Calculations on CuAu (111) (P4/mmm) (CuAu-type (L1_0), slab thickness 15.6 Å, 1×1 in-plane periodicity, relaxed, separated at an interplanar spacing of 2.23 Å, Cu and Au outermost on each side, Au at a depth of 2.33 Å relative to the outermost atom) with r²SCAN yield an outward displacement from the bulk site of -0.04 Å, a lateral displacement from the bulk site of 0.15 Å, a Bader charge of -0.33 e and a shortest Au-Cu distance of 2.661 Å.